DFT results

We ran RPBE ΔSCF on r2SCAN+rVV10 geometries on a surface Al atom (bonded to 7 Al, and to C of the adsorbate; 0.4 Å above the adsorbate-free surface's top heavy atom; one of 2 alike) beside intact adsorbed C2H4 on bare Al(111) (coverage 0.91 per nm²) (remark: its lab check passed, but had no case like this) and found that its core-level Al 2p3/2 binding energy (from the Fermi level, calibrated to one measured line) is 72.52 eV and its core-level Al 2p3/2 binding-energy shift (relative to the substrate's own line) is -0.13 eV.
When an Al atom (bonded to 3 Cl, and to O of the surface) of intact adsorbed AlCl3 on AlN(10-10) surface with every topmost Al capped by one OH and every topmost N by one H (surface coverage 1.08 nm⁻²) is calculated with PBEsol ΔSCF on r2SCAN+rVV10 geometries (remark: its lab check passed, but had no case like this; the surface is metastable, as it has a lower form; its calibration, in a metal, may not carry over; a bond of the surface opens), the core-level Al 2p3/2 binding energy (from the vacuum level of the adsorbate-free surface, calibrated to one measured line) is 78.76 eV.
When an Al atom (in AlCl2; bonded to 2 Cl, and to 2 O of the surface) of reacted AlCl3 (split into AlCl2 (on O and Zn) and Cl (on Zn)) on hydroxylated wurtzite ZnO(0001) with a bridging OH density of 5.6 × 10¹⁴ cm⁻² (surface coverage 0.92 nm⁻²) is calculated with HSE06 ΔSCF on r2SCAN+rVV10 geometries (remark: its lab check passed, but had no case like this; the slab has an unscreened polarization field; the slab's own field lowers the top's lines by roughly 0.2 eV against the substrate's; its calibration, in a metal, may not carry over; other products may be lower), the core-level Al 2p3/2 binding energy (from the vacuum level of the adsorbate-free surface, calibrated to one measured line) is 77.85 eV.
We ran r2SCAN ΔSCF on r2SCAN+rVV10 geometries on an Al atom (in C3H7AlO; bonded to O, and to 3 O of the surface) of the adsorbed product of the step O-H* + O-AlMe(OiPr)* → (O)2Al(OiPr)* + CH4 (earlier: AlMe2(OiPr) monomer binds at O-H and loses Me as CH4) on hydroxylated hexagonal La₂O₃(0001) (10.0 OH/nm²) (surface coverage 0.83 nm⁻²) (remark: its lab check passed, but had no case like this; one of several forms of this termination; the surface is metastable, as it has a lower form; its calibration, in a metal, may not carry over; the product may have lower forms; a little less sure, as it converged slowly) and found that its core-level Al 2p3/2 binding energy (from the vacuum level of the adsorbate-free surface, calibrated to one measured line) is 76.61 eV.
When a surface Al atom (bonded to 4 O; 3.0 Å below the adsorbate-free surface's top heavy atom) beside the adsorbed product of the step O-H* + InMe3 → O-InMe2* + CH4 on amorphous Al₂O₃ with 7.2 OH groups/nm² (surface coverage 0.90 nm⁻²) is calculated with r2SCAN ΔSCF on r2SCAN+rVV10 geometries (remark: its lab check passed, but had no case like this; one small patch, and a learned potential made the glass; the surface is metastable, as it has a lower form; its calibration, in a metal, may not carry over; the product may have lower forms), the core-level Al 2p3/2 binding energy (from the vacuum level of the adsorbate-free surface, calibrated to one measured line) is 79.64 eV.
We ran r2SCAN ΔSCF on r2SCAN+rVV10 geometries on an Al atom (in CH3AlCl; bonded to C and Cl, and to 2 Cl of the surface) of reacted AlMe2Cl (split into CH3AlCl2 (with Cl from the slab, on Cl) and CH3 (on Si)) on α-cristobalite SiO₂(101) slab with a surface Cl density of 4.9 atoms/nm² (surface coverage 0.61 nm⁻²) (remark: its lab check passed, but had no case like this; its calibration, in a metal, may not carry over; other products may be lower) and found that its core-level Al 2p3/2 binding energy (from the vacuum level of the adsorbate-free surface, calibrated to one measured line) is 80.25 eV.
We ran r2SCAN ΔSCF on r2SCAN+rVV10 geometries on an Al atom (in C2H6Al; bonded to 2 C, and to 3 Mo of the surface) of the adsorbed product of the step AlHMe2 → AlMe2* + H* on bare Mo(110) (coverage 0.89 per nm²) (remark: its lab check passed, but had no case like this; its calibration, in a metal, may not carry over; the product may have lower forms) and found that its core-level Al 2p3/2 binding energy (from the Fermi level, calibrated to one measured line) is 72.24 eV.